DFT results

Within r2SCAN+rVV10, the (100) face of ordered In<sub>0.5</sub>Al<sub>0.5</sub>Se (I4/mcm) is found to have a surface formation energy of 0.29 J/m2.
Within DFT (r2SCAN), the (110) face of strontium cerium oxide (SrCeO<sub>3</sub>) (Pnma) is found to have a surface formation energy of 0.95 J/m2.
Within DFT-PBEsol, the (211) surface of TiRhSn (F-43m) is found to have a surface formation energy of 1.44 J/m2.
Within DFT (r2SCAN), the (103) face of CSi<sub>2</sub>ThW<sub>2</sub> (P4/mmm) is found to have a surface formation energy of 2.02 J/m2.
The (20-1) face of Ba<sub>2</sub>O<sub>13</sub>Ti<sub>6</sub> (C2/m) was studied in DFT (r2SCAN), where its surface formation energy equals 0.87 J/m2.
The (100) face of CdCu<sub>2</sub>Se<sub>3</sub>SnTe (Cm) was studied in DFT (r2SCAN), where its surface formation energy equals 0.39 J/m2.
The (0001) face of triple perovskite barium cobalt niobate was studied in DFT (r2SCAN), where its surface formation energy equals 0.99 J/m2.
Within DFT (r2SCAN), the (110) face of perovskite-type BRh<sub>3</sub>Y (Pm-3m) is found to have a surface formation energy of 2.22 J/m2.
Within DFT (r2SCAN), the (101) surface of KNa2CuO2 (I4mm) (remark: may be polar) is found to have a surface formation energy of 0.52 J/m2.
Within DFT (r2SCAN), the (103) face of N<sub>2</sub>OTi<sub>6</sub> (Pnnm) is found to have a surface formation energy of 2.49 J/m2.
The (11-20) face of AsGaSZn (R3m) was studied in r2SCAN+rVV10, where its surface formation energy equals 0.73 J/m2.
The (102) face of CeGeOZn (P4/nmm) was studied in DFT (r2SCAN), where its surface formation energy equals 0.86 J/m2.
Within DFT (r2SCAN), the (101) face of AlHfZn<sub>2</sub> (P4/mmm) is found to have a surface formation energy of 1.98 J/m2.
The (001) face of Cl<sub>5</sub>CuK<sub>2</sub> (I4mm) was studied in r2SCAN+rVV10, where its surface formation energy equals 0.26 J/m2.
Within DFT (r2SCAN), the (021) face of alpha-gadolinium molybdate (remark: perhaps lowered by a distortion) is found to have a surface formation energy of 0.57 J/m2.
Within DFT (r2SCAN), the (001) surface of Pr5Si3 (I4/mcm) is found to have a surface formation energy of 0.88 J/m2.